brookite TiO₂(010) surface in Pbca, No. 61, 9.2 Å thick film by DFT-PBEsol -> surface energy per unit area 1.01 J/m2; vs experimental value: TiO2 (brookite, Pbca): mean surface energy = 1 J/m² (calorimetry)
W₃Ge₂Si₄ in C2/m, No. 12 by DFT-PBE -> closest atom–atom distance 2.617 Å